When Zr2PTe2 (R-3m) is calculated with r2SCAN+rVV10, the C11 is 133 GPa, the C12 is 32.9 GPa, the C13 is 17.1 GPa, the C33 is 51.2 GPa, the C44 is 18.9 GPa and the C14 is -6.8 GPa.
When Pa2O4F (R-3m) is calculated with DFT (r2SCAN), the closest Pa–O contact distance is 2.27 angstrom and the closest Pa–F contact distance is 2.30 angstrom.
When BaRhZnIn (R3m) is calculated with DFT (r2SCAN), the C11 is 83.0 GPa, the C12 is 53.6 GPa, the C13 is 36.9 GPa, the C33 is 60.4 GPa, the C44 is 14.5 GPa and the C14 is -2.9 GPa.
We ran DFT (r2SCAN) on LiSr2(CN2)Br3 (Fd-3m) and found that its ηQ(C) is 0.00, its Vzz at the N nucleus is 1.14 ×10²¹ V/m², its ηQ(N) is 0.00, its N NQCC (absolute value) is 0.562 MHz, its highest-frequency N NQR line is 0.422 MHz and its Vzz at the Br nucleus is -3.84 ×10²¹ V/m².
When Tl2HfSe3 (P21/m) is calculated with r2SCAN+rVV10, the band gap pressure coefficient is -124 meV/GPa, the calculated dE_g/d ln V is 4.29 eV, the calculated V(∂Eg^dir/∂V) is 4.33 eV and the bulk modulus (K) is 34.7 GPa.
When Sr2CuPtO6 (P21/c) is calculated with DFT (r2SCAN), the net spin moment is 0.3 Bohr magnetons per atom.
When Ru2HfSb (P4/mmm) is calculated with DFT (r2SCAN), the Drude plasma frequency is 3.78 eV, the RMS Fermi velocity is 5.03 ×10⁵ m/s, the interconnect figure of merit ρλ is 19.8 ×10⁻¹⁶ Ω m², the smallest intraband plasma frequency is 2.75 eV, the ωp,max is 5.27 eV and the product of resistivity and electron mean free path along the most favourable axis is 10.2 ×10⁻¹⁶ Ω m².
When Ca2Ni4Ge3P (P4mm) is calculated with DFT (r2SCAN), the number of 3p electrons per phosphorus atom in filled states is 4.0 and the band center ε_3p − EF of occupied P states is -4.46 eV.
We ran DFT (r2SCAN) on ScMg2Zn9 (R-3m) and found that its V/N is 16 Å³/atom.
We ran DFT (r2SCAN) on Au4Al (Cmmm) and found that its average interband contribution to Im(ε) in the 800–2500 nm range is 43.
We ran DFT (r2SCAN) on Ni2H (P-3m1) and found that its average QTAIM atomic volume of Ni is 10.1 Å³ and its average QTAIM atomic volume of H is 2.9 Å³.
We ran r2SCAN+rVV10 on ordered Cs0.25Rb0.75H (I4/mmm) and found that its calculated smallest direct gap is 2.74 eV.